{"formula": "polar o-phase (Pca21) Hf0.5Zr0.5O2 (001) film with 6 layers of metal ions and vacuum on both sides", "case": "[001] polar axis, layer-by-layer Hf/Zr ordering, H2O adsorption on both faces (3 per face per 26 Å²), faces assigned by as-cut polarity", "xc": "r2SCAN on r2SCAN+rVV10 geometries", "remark": "not checked against measurements; the film left that phase as it relaxed, and what it became depends on the search; some molecules are loosely bound and turn easily; sensitive to the arrangement of H", "vacuum level offset ΔE_vac (positive polar face minus negative polar face) [eV]": 0.86}